Computed values

ωB97M-V/SMD//B3LYP-D4 with no outer waters run on aqueous [HfCl4(H2O)2] complex, octahedral, spin multiplicity 1 finished: WBI_min(Hf–Cl) = 0.81, maximum Hf–Cl Wiberg bond index = 0.91, Wiberg bond order between Hf and coordinated water = 0.36